{"formula": "CuFO2", "sg": "No. 20", "xc": "r²SCAN+rVV10", "electrons per atom (filled shells, Cu 3d)": 9.2, "band centre from the Fermi level (filled shells, Cu 3d) [eV]": -2.55, "electrons per atom (filled shells, O 2p)": 4.1, "band centre from the Fermi level (filled shells, O 2p) [eV]": -5.44, "electrons per atom (filled shells, F 2p)": 5.7, "band centre from the Fermi level (filled shells, F 2p) [eV]": -4.50}
{"formula": "ScNiIn2", "sg": "Cmcm", "xc": "r2SCAN", "states at the Fermi level [per eV per atom]": 0.41}